First-principles data

formula  system  functional  remark  result
a-InGaZnO (In:Ga:Zn = 1:3:6)  O atom (bonded to 1 In and 3 Zn; 3.73 Å from the defect) at an O vacancy holding one H (charge +1; as H on metal; the missing O was bonded to 1 In, 1 Ga and 2 Zn; nearest metals Ga at 1.9 Å, Zn at 2.0 Å, Zn at 2.4 Å, In at 2.8 Å and Zn at 3.6 Å)  LAK on r2SCAN geometries  such values missed their lab check; a learned potential made the glass  ¹⁷O NMR quadrupolar coupling parameter C_Q -2.50 MHz
a-InGaZnO<sub>4</sub> at a low density of 4.75 g/cm³  O atom (bonded to 1 In and 2 Zn at 1.87 to 2.04 Å), defect-free, quenched sample 5  r2SCAN  such values missed their lab check; a learned potential made the glass  ¹⁷O NMR quadrupolar coupling parameter C_Q 5.42 MHz; η<sub>Q</sub> 0.51
glassy In<sub>2</sub>O<sub>3</sub>  O atom (neighbours In at 2.09 Å (which has 6 O), In at 2.09 Å (5 O), In at 2.23 Å (5 O); 3.59 Å from the defect) at an O vacancy (charge +2; the missing O was bonded to 3 In; nearest metals In at 2.5 Å, In at 2.9 Å, In at 3.2 Å, In at 3.6 Å and In at 3.8 Å)  LAK on r2SCAN geometries  such values missed their lab check; a learned potential made the glass; includes a lasting rearrangement of the glass  ¹⁷O NMR quadrupolar coupling parameter C_Q 4.36 MHz; η<sub>Q</sub> 0.33
a-InGaZnO (In:Ga:Zn = 4:2:3)  O atom (of a hydroxyl; neighbours Zn at 1.97 Å (which has 4 O), In at 2.11 Å (5 O); H at 0.967 Å; 0.97 Å from the defect) at interstitial H (charge +1; as a hydroxyl; nearest metals Zn at 2.5 Å, In at 2.6 Å, Ga at 2.6 Å, In at 3.3 Å and Ga at 3.4 Å)  HSE06 on r2SCAN geometries  such values missed their lab check; a learned potential made the glass; includes a lasting rearrangement of the glass  ¹⁷O NMR quadrupolar coupling parameter C_Q -6.22 MHz; η<sub>Q</sub> 0.65
a-InGaZnO (In:Ga:Zn = 2:1:2)  O atom (bonded to 2 In and 2 Ga; 2.72 Å from the defect) at an O vacancy holding one H (charge -1; as H on metal; the missing O was bonded to 1 In, 1 Ga and 2 Zn; nearest metals Ga at 1.5 Å, In at 1.9 Å, Zn at 2.2 Å, In at 3.0 Å and In at 3.6 Å)  HSE06 on r2SCAN geometries  such values missed their lab check; a learned potential made the glass; metals trap two of the electrons, and in HSE06 such forms are almost never as stable as charge +1  ¹⁷O NMR quadrupolar coupling parameter C_Q -2.76 MHz
amorphous In-Ga oxide (In:Ga = 1:1)  O atom (bonded to 2 In and 2 Ga; 3.62 Å from the defect) at interstitial H (charge -1; as a hydroxyl; nearest metals Ga at 2.4 Å, Ga at 2.4 Å, Ga at 2.6 Å, In at 2.9 Å and In at 3.1 Å)  LAK on r2SCAN geometries  such values missed their lab check; a learned potential made the glass; it may ionize in a larger cell; metals trap two of the electrons, and in HSE06 such forms are almost never as stable as charge +1; includes a lasting rearrangement of the glass  ¹⁷O NMR quadrupolar coupling parameter C_Q 0.78 MHz
a-InGaZnO (In:Ga:Zn = 1:1:4)  O atom (neighbours Ga at 1.84 Å (which has 3 O), Ga at 1.89 Å (4 O), In at 2.14 Å (2 O); 3.08 Å from the defect) at an O vacancy holding one H (charge -1; as H on metal; the missing O was bonded to 1 Ga and 2 Zn; nearest metals Ga at 1.9 Å, Zn at 2.0 Å, Zn at 2.5 Å, Zn at 3.5 Å and Zn at 3.6 Å)  HSE06 on r2SCAN geometries  such values missed their lab check; a learned potential made the glass; metals trap two of the electrons, and in HSE06 such forms are almost never as stable as charge +1; includes a lasting rearrangement of the glass  ¹⁷O NMR quadrupolar coupling parameter C_Q 4.48 MHz; η<sub>Q</sub> 0.67
a-InGaZnO (In:Ga:Zn = 2:2:1)  O atom (bonded to 2 Ga and 2 Zn; to 2 Ga and 1 Zn without the defect; 2.36 Å from the defect) at interstitial H (charge +1; as a hydroxyl; nearest metals Zn at 2.4 Å, In at 2.4 Å, Zn at 2.6 Å, Ga at 2.7 Å and Zn at 2.9 Å)  LAK on r2SCAN geometries  such values missed their lab check; a learned potential made the glass  ¹⁷O NMR quadrupolar coupling parameter C_Q 1.38 MHz
amorphous In-Ga-Zn oxide (In:Ga:Zn = 3:1:1)  O atom (neighbours In at 2.01 Å (which has 5 O), In at 2.06 Å (5 O), In at 2.08 Å (6 O); 2.86 Å from the defect) at an O vacancy holding one H (charge +1; as H on metal; the missing O was bonded to 3 In; nearest metals In at 2.0 Å, In at 2.1 Å, In at 2.2 Å, In at 3.2 Å and Ga at 3.6 Å)  HSE06 on r2SCAN geometries  such values missed their lab check; a learned potential made the glass  ¹⁷O NMR quadrupolar coupling parameter C_Q 4.77 MHz; η<sub>Q</sub> 0.69
amorphous In-Ga-Zn oxide (In:Ga:Zn = 1:2:1)  O atom (bonded to 1 In, 1 Ga and 1 Zn at 1.86 to 2.24 Å), defect-free, quenched sample 3  r2SCAN  such values missed their lab check; a learned potential made the glass  ¹⁷O NMR quadrupolar coupling parameter C_Q 4.97 MHz; η<sub>Q</sub> 0.69
a-InGaZnO (In:Ga:Zn = 1:1:2)  O atom (bonded to 1 In and 3 Zn; 2.71 Å from the defect) at interstitial H (charge -1; as a hydroxyl; nearest metals Zn at 2.5 Å, Zn at 2.5 Å, Zn at 2.6 Å, Ga at 2.7 Å and In at 2.8 Å)  HSE06 on r2SCAN geometries  such values missed their lab check; a learned potential made the glass; metals trap two of the electrons, and in HSE06 such forms are almost never as stable as charge +1; includes a lasting rearrangement of the glass  ¹⁷O NMR quadrupolar coupling parameter C_Q 4.33 MHz
a-InGaZnO (In:Ga:Zn = 10:1:1)  O atom (bonded to 3 In at 2.03 to 2.14 Å), defect-free, quenched sample 3  HSE06 on r2SCAN geometries  such values missed their lab check; a learned potential made the glass  ¹⁷O NMR quadrupolar coupling parameter C_Q 3.97 MHz
a-InGaZnO (In:Ga:Zn = 5:1:3)  O atom (bonded to 3 In and 1 Zn at 1.86 to 2.23 Å), defect-free, quenched sample 1  LAK on r2SCAN geometries  such values missed their lab check; a learned potential made the glass  ¹⁷O NMR quadrupolar coupling parameter C_Q -1.63 MHz
indium zinc oxide (amorphous, 1 In per 2 Zn)  O atom (bonded to 2 In and 1 Zn; 3.41 Å from the defect) at interstitial H (charge -1; as H on metal; nearest metals Zn at 1.6 Å, In at 2.3 Å, In at 2.5 Å, Zn at 2.8 Å and In at 3.1 Å)  HSE06 on r2SCAN geometries  such values missed their lab check; a learned potential made the glass; the structure isn't a minimum in HSE06; usually not the lowest form at this charge; includes a lasting rearrangement of the glass  ¹⁷O NMR quadrupolar coupling parameter C_Q 4.81 MHz
a-InGaZnO (In:Ga:Zn = 2:3:1)  O atom (bonded to 2 In, 1 Ga and 1 Zn; 3.17 Å from the defect) at interstitial H (charge +1; as a hydroxyl; nearest metals Ga at 2.6 Å, Zn at 2.6 Å, Ga at 2.6 Å, Ga at 2.9 Å and Ga at 3.3 Å)  HSE06 on r2SCAN geometries  such values missed their lab check; a learned potential made the glass  ¹⁷O NMR quadrupolar coupling parameter C_Q -3.24 MHz
indium zinc oxide (amorphous, 1 In per 3 Zn)  O atom (bonded to 1 In and 4 Zn; 2.64 Å from the defect) at an O vacancy holding one H (charge -1; as H on metal; the missing O was bonded to 2 In and 2 Zn; nearest metals Zn at 1.8 Å, In at 2.0 Å, In at 2.3 Å, Zn at 2.4 Å and Zn at 3.3 Å)  LAK on r2SCAN geometries  such values missed their lab check; a learned potential made the glass; it may ionize in a larger cell; metals trap two of the electrons, and in HSE06 such forms are almost never as stable as charge +1  ¹⁷O NMR quadrupolar coupling parameter C_Q -2.92 MHz
a-InGaZnO (In:Ga:Zn = 2:1:1)  O atom (bonded to 2 In and 2 Zn; 3.83 Å from the defect) at interstitial H (charge -1; as H on metal; nearest metals Zn at 1.6 Å, In at 2.0 Å, In at 2.4 Å, Zn at 2.8 Å and Ga at 3.7 Å)  LAK on r2SCAN geometries  such values missed their lab check; a learned potential made the glass; usually not the lowest form at this charge; includes a lasting rearrangement of the glass  ¹⁷O NMR quadrupolar coupling parameter C_Q -2.39 MHz
a-InGaZnO (In:Ga:Zn = 3:1:2)  O atom (bonded to 3 In and 1 Zn; 3.58 Å from the defect) at interstitial H (charge -1; as H on metal; nearest metals Zn at 1.7 Å, In at 1.9 Å, In at 2.8 Å, Zn at 3.0 Å and Zn at 3.2 Å)  r2SCAN  such values missed their lab check; a learned potential made the glass; usually not the lowest form at this charge; includes a lasting rearrangement of the glass  ¹⁷O NMR quadrupolar coupling parameter C_Q 1.34 MHz; η<sub>Q</sub> 0.65
amorphous In-Ga-Zn oxide (In:Ga:Zn = 5:1:6)  O atom (bonded to 1 In, 1 Ga and 2 Zn at 1.84 to 2.38 Å), defect-free, quenched sample 1  r2SCAN  such values missed their lab check; a learned potential made the glass  ¹⁷O NMR quadrupolar coupling parameter C_Q -3.66 MHz; η<sub>Q</sub> 0.17
indium zinc oxide (amorphous, 1 In per 5 Zn)  O atom (bonded to 3 In and 1 Zn; 3.51 Å from the defect) at an O vacancy (charge 0; the missing O was bonded to 1 In and 3 Zn; nearest metals Zn at 1.6 Å, Zn at 1.7 Å, In at 2.2 Å, Zn at 2.6 Å and Zn at 3.1 Å)  r2SCAN  such values missed their lab check; a learned potential made the glass  ¹⁷O NMR quadrupolar coupling parameter C_Q 3.18 MHz; η<sub>Q</sub> 0.43